a-Al2O3 with a surface OH coverage of 7.2 per nm², H2O adsorbed on a full inhibitor layer of butylphosphonic acid (bound by BuPO3H2 + OH* → PC4H10O3* + H2O; 5.4 per nm²), A = 1.11 nm² per cell | transition-state theory on optB88-vdW//r2SCAN+rVV10 (remark: r2SCAN+rVV10 missed its lab check on layers' densities and losses; one patch of a glass that a learned potential made; the reference surface relaxed to a lower form; the slab has a lower form) | log10 of the molecular desorption rate constant in s⁻¹ at 150 °C 12.8
(101) surface of α-cristobalite SiO2 with 4.9 single Si-OH groups per nm², MoCl5 adsorbed on a full inhibitor layer of (dimethylamino)trimethylsilane (bound by SiMe3(NMe2) + H* → SiC3H9* + C2H7N; 2.5 per nm²), less one molecule per cell,, A = 1.63 nm² per cell | transition-state theory on rev-vdW-DF2//r2SCAN+rVV10 (remark: not checked against measurements; with estimated vibrations) | Arrhenius parameter E_a of molecular desorption at 400 °C 0.54 eV | log10 of the molecular desorption rate constant in s⁻¹ at 250 °C 11.3 | log10 of the molecular desorption rate constant in s⁻¹ at 400 °C 12.5 | log10 of the molecular desorption rate constant in s⁻¹ at 550 °C 13.2
a-HfO2 with a surface OH coverage of 6.7 per nm², reaction O-H* + ZnEt2 → O-ZnEt* + C2H6 (ZnEt2 = diethylzinc) at a full inhibitor layer of aniline (bound by aniline + OH* → C6H6N* + H2O; 4.2 per nm²), A = 1.19 nm² per cell | r2SCAN+rVV10 (remark: one patch of a glass that a learned potential made) | interatomic distance between the reacting hydrogen and carbon atoms at the transition state 1.46 Å | interatomic distance between the reacting zinc and oxygen atoms at the transition state 2.74 Å | interatomic distance between the reacting oxygen and hydrogen atoms at the transition state 1.29 Å | interatomic distance between the reacting zinc and carbon atoms at the transition state 2.10 Å
bare Cu(111), reaction Ru(tmm)(CO)3 → Ru(tmm)(CO)2* + CO* (Ru(tmm)(CO)3 = tricarbonyl(trimethylenemethane)ruthenium) at a full inhibitor layer of hexanethiol (bound by HexSH → C6H13S* + ½ H2; 6.1 per nm²), 1.48 nm² cell, gas at 10 Pa | transition-state theory on optB88-vdW//r2SCAN+rVV10 (remark: not checked against measurements; a surface atom is drawn up, over an unknown barrier; from a constrained structure, not a true saddle; with estimated vibrations) | log10[k(250 °C)/s⁻¹] for the adsorbed precursor state reacting -69.4
W(110) (clean surface), reaction SiMe2(tBu)(NMe2) → C8H20NSi* + H* (by C-H scission; SiMe2(tBu)(NMe2) = (tert-butyl)(dimethylamino)dimethylsilane), 1.13 nm² supercell, gas pressure 10 Pa | transition-state theory on r2SCAN+rVV10 (remark: this method missed its lab check on sticking probabilities; assumes that the H is carried off) | log10 of the net turnover frequency in s⁻¹ at 150 °C, neglecting competing reactions 4.3 | log10 of the net turnover frequency in s⁻¹ at 250 °C, neglecting competing reactions 4.3 | log10 of the net turnover frequency in s⁻¹ at 350 °C, neglecting competing reactions 4.0 | log10 of the net turnover frequency in s⁻¹ at 450 °C, neglecting competing reactions 3.4
bare Ru(0001), reaction Hf(NMe2)4 → Hf(NMe2)3* + NMe2* (Hf(NMe2)4 = tetrakis(dimethylamido)hafnium) at a full inhibitor layer of diethyl disulfide (bound by Et2S2 → 2 C2H5S*; 2.5 per nm²), 1.57 nm² cell, gas at 10 Pa | transition-state theory on optB88-vdW//r2SCAN+rVV10 (remark: not checked against measurements; the inhibitors move aside, over an unknown barrier; the product can fall back, so it assumes a further step that takes 1 s; with estimated vibrations) | log10 of the net turnover frequency in s⁻¹ at 150 °C, neglecting competing reactions -30.5 | log10 of the net turnover frequency in s⁻¹ at 250 °C, neglecting competing reactions -28.5 | log10 of the net turnover frequency in s⁻¹ at 350 °C, neglecting competing reactions -27.1
Ge(100)-(2×1), with one H on each dimer atom, reaction PH2(tBu) → PH2* + tBu* (PH2(tBu) = (tert-butyl)phosphine), 1.28 nm² cell, gas at 10 Pa | transition-state theory on rev-vdW-DF2//r2SCAN+rVV10 (remark: this method missed its lab check on sticking probabilities; a higher saddle may lie on the way; a lower path may exist; with estimated vibrations) | log10[k(250 °C)/s⁻¹] for the adsorbed precursor state reacting -18.0
bare TiN(100), reaction Mo(cht)(CO)3 → Mo(cht)(CO)2* + CO* (and then CO leaves to the gas; Mo(cht)(CO)3 = tricarbonyl(cycloheptatriene)molybdenum) at a full inhibitor layer of bis(dimethylamino)dimethylsilane (bound by SiMe2(NMe2)2 → SiC4H12N* + C2H6N*; 1.1 per nm²), less one molecule per cell,, 1.78 nm² cell | r2SCAN+rVV10 (remark: a spectator ligand has slipped on or left its metal) | Bader charge on the reacting Ti atom in the transition state 1.81 e | Bader charge on the reacting N atom in the transition state -1.82 e | Bader charge on the reacting Mo atom in the transition state 1.26 e | Bader charge on the reacting C atom in the transition state 0.68 e
hydroxylated m-ZrO2(-111) with 4.5 bridging OH/nm², reaction O-H* + Zr(NMe2)4 → O-Zr(NMe2)3* + HNMe2 (Zr(NMe2)4 = tetrakis(dimethylamido)zirconium) at a full inhibitor layer of butanethiol (bound by BuSH + OH* → C4H9S* + H2O; 3.0 per nm²), less one molecule per cell,, A = 1.33 nm² per cell | optB88-vdW//r2SCAN+rVV10 (remark: not checked against measurements; other bonds change too) | ΔE, separated reactants → adsorbed products -1.54 eV | reaction energy between isolated reactants and isolated products -0.90 eV
Si(110) slab with one H adsorbed on each Si atom of the top layer, reaction Si-H* + Hf(MeCp)2Me(OMe) → Si-Me* + HfH(MeCp)2(OMe) (Hf(MeCp)2Me(OMe) = methoxo(methyl)bis(methylcyclopentadienyl)hafnium), A = 1.25 nm² per cell | optB88-vdW//r2SCAN+rVV10 (remark: r2SCAN+rVV10 missed its lab check on barriers) | activation energy E_a referenced to the adsorbed state 2.10 eV | transition-state level, with the zero of energy at the separated reactants 1.28 eV
a-MoO3 surface (4.1 OH nm⁻²) representing the native oxide of molybdenum, reaction Mo(C6H6)2 → C12H11Mo* + H* (by C-H scission, and then H2O leaves to the gas, taking the surface's OH with it), A = 1.46 nm² per cell | HSE06-D3(BJ)//r2SCAN+rVV10 (remark: not checked against measurements; a structure isn't fully relaxed; its electronic state is in doubt; one patch of a glass that a learned potential made; other bonds change too) | E(separated products) − E(separated reactants), with the surface annealed -0.87 eV
β-Si3N4(0001) with 6.0 OH and 6.0 NH per nm², trimethoxy(propyl)silane adsorbed, 1.50 nm² cell | transition-state theory on optB88-vdW//r2SCAN+rVV10 (remark: not checked against measurements; the slab has a lower form) | Arrhenius parameter E_a of molecular desorption at 250 °C 1.12 eV | log10 of the molecular desorption rate constant in s⁻¹ at 150 °C 6.1 | log10 of the molecular desorption rate constant in s⁻¹ at 250 °C 8.7 | log10 of the molecular desorption rate constant in s⁻¹ at 350 °C 10.4 | log10 of the molecular desorption rate constant in s⁻¹ at 450 °C 11.6
Si0.5Ge0.5(100), with OH on each dimer's Si and H on its Ge, on alternate sides of the row, reaction O-H* + Ru(EtCp)2 → O-Ru(EtCp)* + EtCpH (Ru(EtCp)2 = bis(ethylcyclopentadienyl)ruthenium) at a full inhibitor layer of (dimethylamino)trimethylsilane (bound by SiMe3(NMe2) + H* → SiC3H9* + C2H7N; 3.3 per nm²), less one molecule per cell,, 1.22 nm² cell, gas at 10 Pa | transition-state theory on r2SCAN+rVV10 (remark: not checked against measurements; one random arrangement of the alloy; with estimated vibrations) | log10 of the net turnover frequency in s⁻¹ at 150 °C, neglecting competing reactions -19.1 | log10 of the net turnover frequency in s⁻¹ at 250 °C, neglecting competing reactions -15.8 | log10 of the net turnover frequency in s⁻¹ at 350 °C, neglecting competing reactions -13.6
native-oxide model for ruthenium consisting of a disordered RuO2 layer on Ru(0001) with 3.8 OH per square nanometre, reaction O-H* + MoO2Br2 → O-MoOBr2(OH)*, A = 1.57 nm² per cell | rev-vdW-DF2//r2SCAN+rVV10 (remark: not checked against measurements; its electronic state is in doubt; one patch of a glass that a learned potential made; other bonds change too) | ΔE, separated reactants → adsorbed products -0.88 eV
Mo(110) with a (2×1) overlayer of 0.5 ML O in threefold hollow sites, reaction [C4H9S]* + MoCl5 → Cl* + [C4H9S]MoCl4* at a full inhibitor layer of butanethiol (bound by BuSH → C4H9S* + ½ H2; 5.0 per nm²), less one molecule per cell,, 1.82 nm² supercell, gas pressure 10 Pa | transition-state theory on rev-vdW-DF2//r2SCAN+rVV10 (remark: not checked against measurements; each molecule is taken to wait as the bound ion; from a constrained structure, not a true saddle; the adsorbed precursor is ionized, so this holds only at about one per cell; the reference layer relaxed to a lower form; the top may be a constrained point on the way into the layer; with estimated vibrations) | log10[k(400 °C)/s⁻¹] for the adsorbed precursor state reacting 9.2
Cu2O(100) with 5.6 bridging OH per nm² (a model of copper's native oxide), carrying the product of Ru(C6H6)(chd) → C12H13Ru* + H* (by C-H scission, and then H2O leaves to the gas, taking the surface's OH with it), reaction Ru(chd)(C6H5)* + H2 → Ru(C6H5)(H2)* + chd (with the co-reactant's H-H bond parted), 1.43 nm² supercell, gas pressure 10 Pa | transition-state theory on r2SCAN+rVV10 (remark: not checked against measurements; a higher saddle may lie on the way; a lower path may exist; an unconfirmed saddle; the precursor's own reaction is doubtful; the saddle may be that of another motion; with estimated vibrations) | log10 of the net turnover frequency in s⁻¹ at 150 °C, neglecting competing reactions -9.9 | log10 of the net turnover frequency in s⁻¹ at 250 °C, neglecting competing reactions -7.2 | log10 of the net turnover frequency in s⁻¹ at 350 °C, neglecting competing reactions -5.4 | log10 of the net turnover frequency in s⁻¹ at 450 °C, neglecting competing reactions -4.1
bare cubic TaN(100), distorted, reaction aniline → NHPh* + H* (by N-H scission, with the H going to the surface's N), A = 1.54 nm² per cell | r2SCAN+rVV10 (remark: this method missed its lab check on barriers; a structure isn't fully relaxed; the ideal slab's distortion is peculiar to this cell) | activation energy E_a referenced to the adsorbed state 1.32 eV | transition-state level, with the zero of energy at the separated reactants -1.05 eV
wurtzite CoO(0001) with 5.7 bridging OH per nm² (a model of cobalt's native oxide), carrying the product of O-H* + Mo(NtBu)2(NMe2)2 → O-Mo(NtBu)2(NMe2)* + HNMe2, reaction Mo(NtBu)2(NMe2)* + H2 → MoH(NtBu)(NHtBu)(NMe2)*, 1.40 nm² supercell, gas pressure 10 Pa | transition-state theory on r2SCAN+rVV10 (remark: not checked against measurements; the reference surface relaxed to a lower form) | Arrhenius activation energy for reaction from the adsorbed state (250 °C) 0.94 eV | log10 of the forward prefactor in s⁻¹ at 250 °C, with the adsorbed state as the initial state 9.8 | log10[k(250 °C)/s⁻¹] for the adsorbed precursor state reacting 0.7 | log10(k_rev/s⁻¹) at 250 °C 2.7 | log10(forward TOF / s⁻¹) at 250 °C, without the back reaction -6.6
pristine C54-TiSi2(001), MoCl5 adsorbed on a full inhibitor layer of ethanol (bound by EtOH → C2H5O* + H*; 5.1 per nm²), less one molecule per cell,, 1.57 nm² supercell, gas pressure 10 Pa | transition-state theory on r2SCAN+rVV10 (remark: not checked against measurements; the slab has a lower form; with estimated vibrations) | log10 θ_mol,eq (fractional, non-reactive) at 400 °C 0.0